First-principles data

| Compound | Symmetry | Theory | E_f [eV/atom] |
|---|---|---|---|
| Pt2ZnSn4 | R-3m | DFT (PBEsol) | -0.4 |